Simulation summary

Q: What does PBEsol on r2SCAN geometries give for Hf diffusion via vacancies in rhodium monosilicide (Pnma, #62) (on Rh's site, paired with a vacancy of Rh, axes b < a < c, rich limits set by the pure elements or spontaneous vacancies, ignoring other compounds) (remark: the same calculation in r2SCAN missed its lab check; may not be converged with the cell's size; an upper bound; diffusion in real samples may be far faster)?
A: The activation energy of diffusion with equilibrium vacancies, Rh-rich is 5.34 eV and the activation energy of diffusion with equilibrium vacancies, Si-rich is 3.57 eV.

Task: estimate the RPBE on r2SCAN geometries result for Ag diffusion via vacancies in columbium (Im$\bar{3}$m, #229) (on Nb's site, paired with a vacancy of Nb) (remark: the same calculation in r2SCAN missed its lab check on differences between solutes).
Answer: diffusion activation energy at the equilibrium vacancy concentration 3.19 eV and diffusion activation energy at constant vacancy concentration 0.58 eV

Task: estimate the optB86b-vdW on r2SCAN geometries result for Be diffusion via vacancies in dinickel silicide (Pnma, #62) (on Ni's site, paired with a vacancy of Ni, axes b < a < c, rich limits set by the pure elements or spontaneous vacancies, ignoring other compounds) (remark: the same calculation in r2SCAN missed its lab check; diffusion in real samples may be far faster).
Answer: activation energy of diffusion with equilibrium vacancies, Ni-rich 2.16 eV and activation energy of diffusion with equilibrium vacancies, Si-rich 1.35 eV

Task: estimate the r²SCAN result for Sn diffusion via vacancies in rhodium aluminide (Pm$\bar{3}$m, #221) (starting from Sn on Rh's site and a vacancy of Rh, whose lowest pair has Sn moved to Al's site, rich limits set by the pure elements or spontaneous vacancies, ignoring other compounds) (remark: this method missed its lab check; may not be converged with the cell's size; an upper bound; diffusion in real samples may be far faster).
Answer: activation energy of diffusion with equilibrium vacancies, Rh-rich 4.89 eV and activation energy of diffusion with equilibrium vacancies, Al-rich 3.11 eV

Task: estimate the RPBE on r2SCAN geometries result for Au diffusion via vacancies in zirconium disilicide (Cmcm, #63) (on Zr's site, paired with a vacancy of Zr, axes c < a < b, rich limits set by the pure elements or spontaneous vacancies, ignoring other compounds) (remark: the same calculation in r2SCAN missed its lab check; diffusion in real samples may be far faster).
Answer: activation energy of diffusion with equilibrium vacancies, Zr-rich 6.36 eV and activation energy of diffusion with equilibrium vacancies, Si-rich 4.70 eV

Q: What does optB86b-vdW on r2SCAN geometries give for vanadium diffusion via vacancies in OsAl (Pm$\bar{3}$m, #221) (starting from V on Os's site and a vacancy of Os, whose lowest pair has V moved to Al's site, rich limits set by the pure elements or spontaneous vacancies, ignoring other compounds) (remark: the same calculation in r2SCAN missed its lab check; an upper bound; diffusion in real samples may be far faster)?
A: The activation energy of diffusion with equilibrium vacancies, Os-rich is 3.61 eV and the activation energy of diffusion with equilibrium vacancies, Al-rich is 2.87 eV.

Q: What does optB86b-vdW on r2SCAN geometries give for Hf diffusion via vacancies in titanium (P6$_{3}$/mmc, #194) (on Ti's site, paired with a vacancy of Ti) (remark: the same calculation in r2SCAN missed its lab check on differences between solutes; a structure wasn't relaxed in its final electronic state)?
A: The diffusion activation energy at the equilibrium vacancy concentration is 2.61 eV and the diffusion activation energy at constant vacancy concentration is 0.43 eV.

Task: estimate the PBEsol on r2SCAN geometries result for Sb diffusion via vacancies in dititanium nitride (P4$_{2}$/mnm, #136) (on Ti's site, paired with a vacancy of Ti, rich limits set by the pure elements or spontaneous vacancies, ignoring other compounds) (remark: the same calculation in r2SCAN missed its lab check; may not be converged with the cell's size; diffusion in real samples may be far faster).
Answer: activation energy of diffusion with equilibrium vacancies, Ti-rich 4.48 eV and activation energy of diffusion with equilibrium vacancies, N-rich 2.27 eV